1. rutile (TiO₂), Hg substituting for Ti, M_tot = 1 μ_B at q = -1, M_tot = 0 μ_B at q = -2: HSE06 + one-dimensional multiphonon theory (remark: one charge is never the lowest (negative U); depends on the cell's size; the host also self-traps holes; other routes probably dominate; such values missed their lab check badly, and real capture can be far faster) direct multiphonon hole capture cross-section at 300 K, charge state -2 1.7e-17 cm², direct multiphonon hole capture cross-section at 150 K, charge state -2 3.2e-17 cm², direct multiphonon hole capture cross-section at 450 K, charge state -2 1.1e-17 cm², hole capture coefficient C_p at 300 K by direct multiphonon capture, initial charge state -2 1.2e-10 cm³/s, thermal activation energy of σ_p near 300 K, hole capture by the defect in charge state -2 -0.03 eV
2. wurtzite GaN, Ta at an interstitial site, total spin moment of 1 μB in the +4 charge state and 0 μB in the +3 charge state, with a metastable structure in the +3 charge state: HSE06 + one-dimensional multiphonon theory (remark: the same atoms are lower as another defect; other routes probably dominate; such values missed their lab check badly, and real capture can be far faster) direct multiphonon electron capture cross-section at 300 K, charge state +4 3.4e-18 cm², direct multiphonon electron capture cross-section at 150 K, charge state +4 2.5e-18 cm², direct multiphonon electron capture cross-section at 450 K, charge state +4 7e-18 cm², direct multiphonon rate coefficient for electron capture at T = 300 K into the defect with initial charge q = +4 8.9e-11 cm³/s, activation energy of the electron capture cross-section near 300 K, charge state +4 0.03 eV